First-principles data

Compound & Space group & System & Functional & Remark & Defect formation energy with E$_{F}$ halfway between the VBM and CBM [eV] \\
\hline
BaNb$_{2}$O$_{6}$ & #55 & F$_{\mathrm{O}}$ defect, site 4g at 0.09 0.35 0, in the growth that favours it most & r2SCAN with HSE06 band edges & further charges may be stable & -1.26 \\
K$_{3}$NaTh$_{2}$O$_{6}$ & #15 & vanadium-for-thorium substitution, site 4e at 0 0.25 0.25, in the growth that favours it most & r2SCAN with HSE06 band edges & - & 2.64 \\